DFT results

In2Ga2N3As (Pmm2), +3.6% biaxial strain in the (010) plane by GGA-PBEsol => frequency of the lowest Γ-point optical mode (negative values denote imaginary frequencies) 58.36 cm-1
Al3P2As (No. 186) by GGA-PBEsol => frequency of the lowest Γ-point optical mode (negative values denote imaginary frequencies) 48.05 cm-1, average ε_∞ 8.751, Tr(κ_L)/3 at 300 K 41.01 W m⁻¹ K⁻¹, 300 K lattice thermal conductivity (LTC) transverse to the c axis 48.03 W m⁻¹ K⁻¹, lattice thermal conductivity in the c direction at 300 K 26.98 W m⁻¹ K⁻¹, isotopically pure lattice thermal conductivity κ_pure at 300 K, averaged over x, y and z 41.01 W m⁻¹ K⁻¹
TaIrRhZn (I-4m2) by HSE06 => frequency of the lowest Γ-point optical mode (negative values denote imaginary frequencies) 135.0 cm-1
Sr4ZnIn (P4/mmm) by LDA => frequency of the lowest Γ-point optical mode (negative values denote imaginary frequencies) 43.64 cm-1
SrMgZnAl2 (No. 119) by MACE-MPA-0 (machine-learned potential) => frequency of the lowest Γ-point optical mode (negative values denote imaginary frequencies) 90.66 cm-1
AuCuGa2O4 (P-6m2) by r²SCAN => frequency of the lowest Γ-point optical mode (negative values denote imaginary frequencies) 50.50 cm-1
MgHgS2 (No. 8) by GGA-PBEsol => frequency of the lowest Γ-point optical mode (negative values denote imaginary frequencies) 25.70 cm-1
CsZn4BiAs2 (No. 123) by GGA-PBEsol => frequency of the lowest Γ-point optical mode (negative values denote imaginary frequencies) -38.81 cm-1
Ag2Cu2TiS4 (I-42m) by GGA-PBEsol => frequency of the lowest Γ-point optical mode (negative values denote imaginary frequencies) 51.98 cm-1, average ε_∞ 8.521, Tr(κ_L)/3 at 300 K 1.050 W m⁻¹ K⁻¹, 300 K lattice thermal conductivity (LTC) transverse to the c axis 1.228 W m⁻¹ K⁻¹, lattice thermal conductivity in the c direction at 300 K 0.694 W m⁻¹ K⁻¹, isotopically pure lattice thermal conductivity κ_pure at 300 K, averaged over x, y and z 1.053 W m⁻¹ K⁻¹
PtPd6Cu (No. 225) by HSE06 => frequency of the lowest Γ-point optical mode (negative values denote imaginary frequencies) 96.56 cm-1
HfTi2S2Se4 (No. 156) by r2SCAN+rVV10 => frequency of the lowest Γ-point optical mode (negative values denote imaginary frequencies) 21.43 cm-1
CaZn2Si2 (P63/mmc) by PET-OMAD-S (machine-learned potential) => frequency of the lowest Γ-point optical mode (negative values denote imaginary frequencies) -51.29 cm-1
AgCu2I4 (No. 111) by HSE06 => frequency of the lowest Γ-point optical mode (negative values denote imaginary frequencies) 42.66 cm-1
Sc2WMo (No. 99) by GGA-PBEsol => frequency of the lowest Γ-point optical mode (negative values denote imaginary frequencies) 123.5 cm-1, ab-plane electron-phonon resistivity at 300 K 14.28 uOhm cm, 300 K lattice-scattering resistivity along c 31.28 uOhm cm, λ_e-ph 0.224, electron mean free path λ (300 K) 8.569 nm
Fr2BaCl4 (No. 139), at the lattice parameters of Fr2PbCl4 by HSE06 => frequency of the lowest Γ-point optical mode (negative values denote imaginary frequencies) -35.01 cm-1
CaLaNiCu (No. 38), uniaxial [001] strain of -4.5%, laterally clamped by r²SCAN => frequency of the lowest Γ-point optical mode (negative values denote imaginary frequencies) 81.91 cm-1
Lu3GaAlN5 (No. 107), at the lattice parameters of Sc3GaAlN5 by PET-OMat-S (machine-learned potential) => frequency of the lowest Γ-point optical mode (negative values denote imaginary frequencies) -126.6 cm-1
NaHSe (sodium hydrogen selenide) (No. 11) by GGA-PBEsol => frequency of the lowest Γ-point optical mode (negative values denote imaginary frequencies) 45.29 cm-1, average ε_∞ 4.096, directionally averaged long-wavelength refractive index 2.024
Ca2CuZnO4 (P4/mmm) by SevenNet-l3i5 (machine-learned potential) => frequency of the lowest Γ-point optical mode (negative values denote imaginary frequencies) -106.9 cm-1
GaAl2BN4 (No. 121), -1% biaxial strain parallel to (001) by r²SCAN => frequency of the lowest Γ-point optical mode (negative values denote imaginary frequencies) 270.6 cm-1, Tr(κ_L)/3 at 300 K 85.94 W m⁻¹ K⁻¹, 300 K lattice thermal conductivity (LTC) transverse to the c axis 91.45 W m⁻¹ K⁻¹, lattice thermal conductivity in the c direction at 300 K 74.92 W m⁻¹ K⁻¹, isotopically pure lattice thermal conductivity κ_pure at 300 K, averaged over x, y and z 90.54 W m⁻¹ K⁻¹
Ti3Mn (No. 71), P = 4.5 GPa by PET-OMAD-S (machine-learned potential) => frequency of the lowest Γ-point optical mode (negative values denote imaginary frequencies) 165.1 cm-1
HfPd2O6 (No. 162) by MACE-MPA-0 (machine-learned potential) => frequency of the lowest Γ-point optical mode (negative values denote imaginary frequencies) 140.9 cm-1
MgZn2As2 (P-3m1) by r²SCAN => frequency of the lowest Γ-point optical mode (negative values denote imaginary frequencies) 75.03 cm-1
Ga5PAs2Sb2 (Imm2) by PET-OMat-S (machine-learned potential) => frequency of the lowest Γ-point optical mode (negative values denote imaginary frequencies) 52.61 cm-1, Tr(κ_L)/3 at 300 K 14.48 W m⁻¹ K⁻¹, isotopically pure lattice thermal conductivity κ_pure at 300 K, averaged over x, y and z 14.73 W m⁻¹ K⁻¹